DFT results

sapphire (Al2O3), complex formed by a C substitutional on Al and a Zr substitutional on Al, charge +2, atom: C with 3 O at 1.30 Å, part of the defect by r²SCAN ΔSCF (remark: such values missed their lab check) => C 1s BE shift due to initial-state effects, relative to the C-on-Al defect at q = +1 0.26 eV
La2O3(0001) (hexagonal phase, clean surface), C atom (in C2H6N; bonded to 3 H and N, and to La of the surface; C-N 1.47 Å, C-surface La 3.06 Å) of the adsorbed product of the step Hf(NMe2)4 → Hf(NMe2)3* + NMe2*, areal coverage of 0.83 per square nanometer by r²SCAN ΔSCF on r²SCAN+rVV10 geometries (remark: not checked against measurements; the product may have lower forms) => ground-state (initial-state) contribution to the C 1s binding-energy shift relative to C bonded to 3 H and N in gaseous Hf(NMe2)4, averaged over 8 such atoms 0.20 eV
aminated monoclinic HfO2(001) (bridging NH2: 3.8 nm⁻², bridging OH: 3.8 nm⁻²), C atom (bonded to H and 2 C; one of 3 alike) of intact adsorbed pyridine, areal coverage of 0.95 per square nanometer by r²SCAN ΔSCF on r²SCAN+rVV10 geometries (remark: not checked against measurements; the surface is metastable, as it has a lower form) => initial-state part of the C 1s shift (relative to C bonded to H and 2 C in gaseous pyridine, a mean over 3 such atoms) 0.63 eV
clean Ru(0001), C atom (bonded to 3 H and C; one of 9 alike) of intact adsorbed Ta(NtBu)(NEt2)3, areal coverage of 0.63 per square nanometer by r²SCAN ΔSCF on r²SCAN+rVV10 geometries (remark: not checked against measurements) => initial-state part of the C 1s shift (relative to C bonded to 3 H and C in gaseous Ta(NtBu)(NEt2)3, a mean over 9 such atoms, after adding the adsorbate-free surface's work function) 1.96 eV